Calculated properties

Q: What does r²SCAN give for an O atom (bonded to 1 In, 1 Ga and 2 Zn at 1.89 to 2.36 Å) in amorphous phase of InGaZnO₄ (270 K/ps quench) (defect-free, melt-quenched sample 1) (remark: such values missed their lab check; a learned potential made the glass)?
A: The NQCC C_Q for ¹⁷O is -2.38 MHz and the quadrupolar asymmetry parameter ηQ is 0.60.